{"formula": "HfZrO4", "sg": "Pc", "case": "N on O's site next to Si on Hf's site, polar orthorhombic phase, Hf and Zr in alternate (001) planes, charge +2, spin 1/2, on the O site with 2 Hf and 2 Zr at a mean 2.19 Å, about C1 symmetry, nucleus: O with 1 Hf at 2.07 Å and 2 Zr at 2.11 to 2.18 Å, 2.51 Å from the atom with the most spin", "xc": "HSE", "smallest-magnitude principal value of the ¹⁷O hyperfine tensor [MHz]": -16.0, "¹⁷O principal hyperfine coupling constant (middle by magnitude) [MHz]": -16.1, "largest-magnitude principal value of the ¹⁷O hyperfine tensor [MHz]": -45.7, "core-polarization contribution to the ¹⁷O isotropic hyperfine coupling constant [MHz]": 7.99}
{"formula": "sapphire (Al₂O₃)", "case": "complex of a Hf-for-Al substitution and a Hf-for-Al substitution (Hf_{Al}–Hf_{Al}), charge +1, spin 1/2, about D3 symmetry, nucleus: O with 2 Al at 1.87 Å and 2 Hf at 2.15 Å, 2.15 Å from the atom with the most spin, mean of 3 alike", "xc": "HSE", "smallest-magnitude principal value of the ¹⁷O hyperfine tensor [MHz]": -4.79, "¹⁷O principal hyperfine coupling constant (middle by magnitude) [MHz]": -5.25, "largest-magnitude principal value of the ¹⁷O hyperfine tensor [MHz]": -21.0, "core-polarization contribution to the ¹⁷O isotropic hyperfine coupling constant [MHz]": 3.00}
{"formula": "monoclinic O₂Zr", "sg": "P2₁/c", "case": "complex of a Nb-for-Zr substitution and an O vacancy (Nb_{Zr}–V_{O}), charge -1, spin 1, on the O site with 4 Zr at a mean 2.21 Å, about C1 symmetry, nucleus: O with 3 Zr at 2.05 to 2.15 Å, 3.58 Å from the atom with the most spin", "xc": "HSE", "smallest-magnitude principal value of the ¹⁷O hyperfine tensor [MHz]": -1.44, "¹⁷O principal hyperfine coupling constant (middle by magnitude) [MHz]": -1.55, "largest-magnitude principal value of the ¹⁷O hyperfine tensor [MHz]": -5.52, "core-polarization contribution to the ¹⁷O isotropic hyperfine coupling constant [MHz]": 1.00}
{"formula": "periclase (MgO)", "case": "complex of a Na-for-Mg substitution and an O vacancy (Na_{Mg}–V_{O}), charge 0, spin 1/2, about C4v symmetry, nucleus: O with 6 Mg at 2.09 to 2.11 Å, 6.33 Å from the atom with the most spin, mean of 4 alike", "xc": "HSE", "smallest-magnitude principal value of the ¹⁷O hyperfine tensor [MHz]": -1.07, "¹⁷O principal hyperfine coupling constant (middle by magnitude) [MHz]": -1.10, "largest-magnitude principal value of the ¹⁷O hyperfine tensor [MHz]": -1.46, "core-polarization contribution to the ¹⁷O isotropic hyperfine coupling constant [MHz]": 0.04}
{"formula": "HfO2", "sg": "Pca21", "case": "Al on Hf's site next to Sc on Hf's site, charge -1, spin 1/2, about C1 symmetry, nucleus: O with 1 Sc at 2.04 Å and 2 Hf at 2.09 to 2.15 Å, 2.81 Å from the atom with the most spin", "xc": "HSE", "remark": "this charge is never the stable one; the electron may be partly the host's own", "smallest-magnitude principal value of the ¹⁷O hyperfine tensor [MHz]": -1.66, "¹⁷O principal hyperfine coupling constant (middle by magnitude) [MHz]": -1.80, "largest-magnitude principal value of the ¹⁷O hyperfine tensor [MHz]": -19.5, "core-polarization contribution to the ¹⁷O isotropic hyperfine coupling constant [MHz]": 4.82}
{"formula": "rutile GeO2", "sg": "P42/mnm", "case": "As on Ge's site next to As on Ge's site, charge +1, spin 1/2, about C2v symmetry, nucleus: O with 3 Ge at 1.87 to 1.90 Å, 4.34 Å from the atom with the most spin, mean of 2 alike", "xc": "HSE", "remark": "this charge is never the stable one", "smallest-magnitude principal value of the ¹⁷O hyperfine tensor [MHz]": -16.9, "¹⁷O principal hyperfine coupling constant (middle by magnitude) [MHz]": -17.0, "largest-magnitude principal value of the ¹⁷O hyperfine tensor [MHz]": -21.0, "core-polarization contribution to the ¹⁷O isotropic hyperfine coupling constant [MHz]": 0.65}
{"formula": "monoclinic Ga₂O₃", "case": "complex of a Hf-for-Ga substitution and a Zn-for-Ga substitution (Hf_{Ga}–Zn_{Ga}), charge +1, spin 1/2, on the Ga site with 4 O at a mean 1.84 Å and the Ga site with 6 O at a mean 2.00 Å, about C1 symmetry, nucleus: O with 2 Ga at 1.90 to 2.02 Å and 1 Zn at 1.98 Å, with the most spin", "xc": "HSE", "smallest-magnitude principal value of the ¹⁷O hyperfine tensor [MHz]": 35.2, "¹⁷O principal hyperfine coupling constant (middle by magnitude) [MHz]": 35.9, "largest-magnitude principal value of the ¹⁷O hyperfine tensor [MHz]": -289, "core-polarization contribution to the ¹⁷O isotropic hyperfine coupling constant [MHz]": 93.2}